crystal & space group & case & method & result \\
\hline
Ta6Sr3Si4O26 & P-62m & vacant Si site & r2SCAN with HSE06 band edges & unpaired electron count at charge +4 2 \\
V2Ba3O8 & R-3m & vacant vanadium site & r2SCAN with HSE06 band edges & unpaired electron count at charge 0 1; unpaired electron count at charge -2 1 \\
diamond cubic Si & - & substitutional Pt atom & r2SCAN with HSE06 band edges & unpaired electron count at charge +2 0.00 \\
scheelite-type VYO4 & - & vacant O site & r2SCAN with HSE06 band edges & unpaired electron count at charge 0 2 \\
rutile SnO2 & P42/mnm & Sn vacancy & r2SCAN with HSE06 band edges & unpaired electron count at charge +4 2 \\
rhombohedral YOF & - & Y self-interstitial & r2SCAN with HSE06 band edges & unpaired electron count at charge +1 2 \\
β-VAgO3 & Cm & C at the O position, site at 0.43 0 0.85, multiplicity 2, Wyckoff letter a & r2SCAN with HSE06 band edges & unpaired electron count at charge +2 2; unpaired electron count at charge 0 2 \\
Al2Ca3N4 & C2/c & N self-interstitial & r2SCAN with HSE06 band edges & unpaired electron count at charge +1 2 \\